Calculated properties

compound	case	method	remark	result
Pt growth on Pt(111) by thermal ALD with sequential exposures to Pt(CH₃)₂(1,5-COD) and O₃	doses: 10 Pa for 2 s then 100 Pa for 10 s, with 5 s purges, cod: 1,5-cyclooctadiene	a mean-field microkinetic model on r2SCAN+rVV10//rev-vdW-DF2 (worse than guessing on published processes)	this model missed its lab check; depends on steps whose barriers are unknown; the precursor already loosens a ligand as it lands; the model has no sink for the precursor's carbon, so any that stays limits growth; saturation is unsure, as dense layers rebuild the surface; no growth of Pt, with solid PtO2 favoured; that may be false, as this functional puts deposition too far uphill	net Pt GPC at 100 °C 0.00 atoms/nm²
thermal ALD of PtSi on Si-terminated PtSi(011) (axes b < a < c) from Pt(CH3)2(cod), then SiH2I2	doses: 10 Pa for 2 s then 100 Pa for 10 s, with 5 s purges, cod: 1,5-cyclooctadiene	a mean-field microkinetic model on RPBE//rev-vdW-DF2 (worse than guessing on published processes)	this model missed its lab check; growth from the precursor alone may be false; the model has no sink for the precursor's carbon, so any that stays limits growth; some by-products' volatility is assumed; saturation is unsure, as dense layers rebuild the surface; no growth of PtSi; that may be false, as this functional puts deposition too far uphill	net Pt GPC at 200 °C 0.00 atoms/nm²; net Si GPC at 200 °C 0.00 atoms/nm²